{"formula": "ZrSn2S6", "sg": "P-31m", "case": "2D form, 2 layers", "xc": "HSE06+D3", "ionization energy [eV]": 7.52}